Computed values

When the reaction AsH2C(CH3)3(g) + CH3* → AsHC(CH3)3* + CH4(g) (exchange with a surface group; the molecule's H atom bonds to the surface group's C atom, and the rest of the molecule stays on the surface) at a surface Ga atom on otherwise adsorbate-free GaAs(110) surface (neighbouring As atom carrying H, lateral cell area 1.35 nm²) is calculated with rev-vdW-DF2//r²SCAN+rVV10 (remark: not checked against measurements), the E_ads before reaction (negative = bound) is -0.88 eV, the net reaction energy including product desorption, from separated reactants to separated products is -0.88 eV, the ΔE_rxn from the separated reactants to the separated products, at the most favourable site found is -0.98 eV, the reaction energy ΔE, separated reactants → adsorbed products (before desorption) is -1.05 eV and the energy of desorption of the gaseous product is 0.16 eV.
We ran DFT (r2SCAN) on the N-Sn pair (N_{O}–Sn_{Hf}) in monoclinic hafnium oxide (most stable geometry for each charge state) (remark: not checked against measurements) and found that its charge-state +1 relaxation volume, Fermi level pinned to the valence band edge is 3.0 Å^3, its charge-state +1 relaxation volume, Fermi level pinned to the conduction band edge is 3.8 Å^3, its gradient of formation energy against tensile biaxial strain, (001) plane, charge +1, p-type limit (EF at VBM) is 4 meV/% and its strain coefficient of the formation energy for uniaxial stress along [100], tension positive, charge state q = +1, EF = VBM is 1 meV/%.
We ran DFT (r2SCAN) on an O atom (bonded to 1 In and 2 Ga; 3.37 Å from the defect) at interstitial H (charge +1; as a hydroxyl; nearest metals Ga at 2.6 Å, Ga at 2.6 Å, In at 2.7 Å, Zn at 2.8 Å and Ga at 2.8 Å) in amorphous In-Ga-Zn oxide (In:Ga:Zn = 2:3:1) (remark: such values missed their lab check; a learned potential made the glass; includes a lasting rearrangement of the glass) and found that its NQCC C_Q for ¹⁷O is 5.14 MHz and its asymmetry ηQ of the quadrupole coupling tensor is 0.43.
When a vacancy on the O sublattice (V_{O}) in rutile titanium dioxide (space group P42/mnm) (μ_tot(q = +2) = 0 μB, μ_tot(q = +1) = 1 μB) is calculated with DD-r²SCAN (remark: depends on the cell's size; such values missed their lab check), the vertical absorption energy for exciting an electron from the defect at charge +1 to the conduction band is 1.20 eV.
We ran ωB97M-V//r²SCAN+rVV10 on SiMe3Cl adsorbed on hydroxylated monoclinic ZrO2(-111), with 2.3 terminal OH, 2.3 bridging OH and 2.3 H2O per nm² (coverage 0.75 per nm², reacted: split into SiC3H9 (on O) and Cl (on Zr), 1 Si-Cl bond opened) (remark: not checked against measurements; other products may be lower) and found that its E_ads for reactive adsorption from the gas phase (negative if exothermic) is -1.62 eV.
We ran ωB97M-V/SMD//B3LYP-D4 on H3PO4-mediated In–O bond scission in the In2O3 model cluster InCl2(H2O)-OIn(OH)2(H2O) in water (pathway with the entering group first bound to the metal, at 1 M etchant with 3 more explicit waters) (remark: this method missed its lab check; the metal has fewer neighbors than in many solids, so may react far more easily than its film; the metal may hold too few waters; ωB97M-V's barriers on metals are below measured ones; forms with a further bridge, which can be much lower, were left out) and found that its largest free energy barrier at 25 °C measured from the reactants or any preceding minimum is 36.1 kJ mol⁻¹ and its per-bond log10 TST rate (rate in s⁻¹) for 1 M etchant at T = 25 °C is 6.5.
When the reaction Zr* + THF(g) → Zr(THF)* at the added Zr atom (originally bonded to 6 F) on β-ZrF4(100) with one extra ZrF4 unit (surface area of 1.54 nm² per cell) is calculated with ωB97M-V//r²SCAN+rVV10 (remark: not checked against measurements), the reaction energy of the ligand's uptake is -1.55 eV.
We ran DFT (r2SCAN) on diamond (Fd-3m) with Te_C defects at a concentration of 2.8×10²¹ cm⁻³ (site fraction 1.56%) (ordered doping, neutral 3m-symmetry centers, lattice parameters constrained to those of the undoped r2SCAN crystal) (remark: not checked against measurements; another form is close in energy, and other methods may prefer it) and found that its ⟨dNN⟩ around Te is 1.916 angstrom, its smallest first-neighbour distance around tellurium is 1.904 angstrom, its longest Te nearest-neighbor bond length is 1.954 angstrom, its displacement Δr of Te relative to the host lattice site is 0.24 angstrom, its mean undoped-host bond length at the substitution site is 1.541 angstrom and its computed band gap change due to dopant-induced lattice strain alone is -0.124 eV.
When aqueous-phase oxidation by the ClO⁻ anion of the Ge–H bond in SiGe modeled as a GeH2(SiH3)–H cluster (one-step oxidation pathway at c_etchant = 1 M, model with 3 additional explicit H₂O) is calculated with r²SCAN-D4/SMD//B3LYP-D4 (remark: this method missed its lab check), the ΔG of the reactant complex vs. separated reactants (25 °C) is 30.8 kJ mol⁻¹, the Gibbs energy of the transition state relative to the separated reactants (Ge-O forms, H-O forms, Ge-H breaks and O-Cl breaks, 25 °C) is 77.5 kJ/mol and the free energy of the product complex with respect to the isolated reactants at 25 °C is -307.2 kJ mol⁻¹.
When an In atom (bonded to 6 O; to 5 O without the defect; 2.80 Å from the defect) at interstitial H (charge -1; as a hydroxyl; nearest metals Ga at 2.3 Å, In at 2.7 Å, In at 2.8 Å, In at 2.9 Å and In at 3.1 Å) in amorphous In-Ga oxide (In:Ga = 3:1) is calculated with HSE06 on r²SCAN geometries (remark: such values missed their lab check, which had only other elements; a learned potential made the glass; metals trap two of the electrons, and in HSE06 such forms are almost never as stable as charge +1; includes a lasting rearrangement of the glass), the ¹¹⁵In nuclear quadrupole coupling constant (C_Q) is 156 MHz.
We ran r²SCAN with half a core hole on an O atom (neighbours In at 2.23 Å (which has 6 O), In at 2.23 Å (6 O), In at 2.23 Å (6 O)) in amorphous oxide with a metal composition of In:Ga:Zn = 4:1:1 (pristine structure from quench run 7, 1 eV line broadening, absolute energy scale set by the measured peak of ZnO) (remark: not checked against measurements; a learned potential made the glass) and found that its absolute height of the 1st of 3 peaks in the oxygen K-edge absorption spectrum is 1.08 Mb, its σ_peak (O K-edge, 2nd of 3 peaks) is 0.94 Mb and its O K-edge absorption cross section at the 3rd of 3 peaks is 0.85 Mb.
We ran DFT (r2SCAN) on an extra Mg atom in amorphous La2Si2O7 (charge 0, mean over cells' lowest sites) (remark: a learned potential made the glass) and found that its net Bader charge of Mg is 1.73 e and its total magnetisation is 0.0 Bohr magnetons.
We ran hybrid DFT (HSE06) on Sr on Hf's site in HfZrO4 (space group Pc) (net spin 1 μB at charge -1 and 0 μB at charge -2) (remark: one charge is never the lowest (negative U); such barriers missed their lab check, and real ones can be far lower) and found that its classical electron capture barrier at charge -1 from the configuration coordinate diagram is 1.12 eV.
We ran LAK on r²SCAN geometries on a Zn atom (bonded to 4 O; 3.29 Å from the defect) at two interstitial H from a split H2 (charge 0; as one H on metal and a hydroxyl; the metals nearest to either H are Zn at 1.6 Å, Zn at 1.7 Å, Zn at 2.5 Å, Zn at 2.5 Å and In at 2.7 Å) in amorphous In-Zn-O with In:Zn = 1:3 (remark: such values missed their lab check; a learned potential made the glass; includes a lasting rearrangement of the glass) and found that its zinc-67 quadrupolar coupling C_Q is 21.5 MHz.
We ran PBEsol ΔSCF on r²SCAN+rVV10 geometries on an In atom (in C5H13InNO; bonded to C and O, and to 2 O of the surface) of the adsorbed product of the step O-InMe(dmp)* + H2O → O-In(OH)(dmp)* + CH4 (earlier: InMe2(dmp) binds at O-H and loses Me as CH4; dmp = 3-dimethylaminopropyl) on hydroxylated wurtzite ZnO(0001) with a bridging OH density of 5.6 × 10¹⁴ cm⁻² (adsorbate coverage of 0.92 per nm²) (remark: not checked against measurements; the slab has an unscreened polarization field; the product may have lower forms) and found that its core-level In 3d5/2 binding-energy shift (relative to In bonded to 3 C and N in gaseous InMe2(dmp)) is -1.77 eV.
We ran binary-encounter-Bethe (BEB) theory on Hartree-Fock orbitals with an ωB97M-V threshold on gaseous B2(OH)4 (name: tetrahydroxydiboron) (remark: this method missed its lab check) and found that its peak total electron-impact ionisation cross-section is 9.78 Å².
We ran RPBE//rev-vdW-DF2 on the surface reaction ZrCl4* + H* → ZrCl3* + HCl* on D0₂₃-structured ZrAl3(110) terminated by Al and found that its activation energy relative to the separately adsorbed reactants is 2.30 eV.
When gaseous Zn(NHMe) (name: (methylamido)zinc) is calculated with binary-encounter-Bethe (BEB) theory on G0W0 levels//ωB97X-D3(BJ) (remark: not checked against measurements), the E(σ_max) for electron-impact ionization is 78 eV.
When the gas-phase dissociation Y(NMe2)3 → Y(NMe2)2 + NMe2 is calculated with r²SCAN-D4//ωB97X-D3(BJ) (remark: not checked against measurements), the 0 K bond dissociation energy is 3.27 eV.
We ran hybrid DFT (HSE06) on Ru hopping between interstitial positions in theta-alumina (space group C2/m) (path: the lowest for long-range travel along one line, charge +1) (remark: a doubtful electronic state; not checked against measurements) and found that its activation energy for migration is 0.61 eV and its volume of migration, defined as +∂Em/∂p is 2.1 Å^3.
When the band of the torsion of OH bonded to Si (mixed with the C-C stretch of CH3 bonded to C; one mode per cell) at the reacting site after the step O-HfCl3* + tBuOH → O-HfCl2(OtBu)* + HCl (earlier: HfCl4 binds at O-H and loses Cl as HCl) on alpha-cristobalite SiO2 (101) surface carrying 4.9 × 10¹⁴ single silanols/cm² (in-plane cell area of 1.6 nm²) is calculated with DFT (PBEsol) (remark: such values missed their lab check in r2SCAN+rVV10; the product may have lower forms), the harmonic frequency is 839 1/cm.
When the reaction La-O + H2O → La-OH + H-O of one molecule with one La-O bond in amorphous La2O3 (at one 2.45 Å bond picked for a low transition state, with the attacked La bonded to 6 O, and the leaving O to 4 La at angles of 91°, 102° and 152° to the bond, in the product) is calculated with r²SCAN+rVV10 (remark: a learned potential made the glass; other bonds change too; the attacked bond doesn't fully break), the La–O distance for the scissile bond (attacked to departing atom) is 2.64 angstrom, the r(La_attacked–O_molecule) is 2.65 angstrom, the O(molecule)–H(transferred) distance is 1.62 angstrom and the interatomic distance between the departing O and the migrating H is 1.01 angstrom.
When a Fe atom occupying a Si lattice site (Fe_{Si}) in zinc-blende SiGe (an ordered alloy, charge -1, spin 5/2, about Td symmetry, nucleus: Si with 4 Ge at 2.39 to 2.40 Å, 7.85 Å from the atom with the most spin, mean of 12 alike) is calculated with hybrid DFT (HSE06) (remark: the ground state is unsure; the isotropic part lacks core polarization), the ²⁹Si a_iso is -1.01 MHz and the silicon-29 dipolar hyperfine coupling constant (A∥ − A_iso)/2 is -0.23 MHz.
We ran DFT (r2SCAN) on the O-vacancy pair (O_{i}–V_{Al}) in Al6Re (space group Cmcm) (V_Al on Wyckoff 8f) (remark: not checked against measurements; only metastable, as the same atoms are lower as a pair) and found that its ΔEf relative to the most stable O site (Al-rich limit set by E_f = 0 for a native defect) is 1.60 eV, its ΔEf relative to the most stable O site (Re-rich limit set by E_f = 0 for a native defect) is 1.15 eV and its ΔEf relative to the most stable O site (midpoint chemical potentials) is 1.37 eV.